Co2Si (space group P63/mmc) by r²SCAN -> ρ 7.809 g/cm3, average nearest-neighbor distance ⟨d_NN⟩ 2.288 Å, unit-cell parameter a 3.852 Å, unit-cell edge length c 4.831 Å, average distance from the Si site to its 11 nearest neighbors 2.426 Å; vs experiment: Co2Si (Pnma): density 7.28 g/cm³ (273 K)
Cu5Ru (space group P4/mmm) by GGA-PBEsol -> ΔE_f 0.12 eV atom⁻¹